Simulation summary

compound, space group, theory, mixing enthalpy with respect to C2/m NaBiTi2O6 and C2/m NaBiZr2O6 [meV per atom]
BiNaO6TiZr, Cm, PBE, 2.163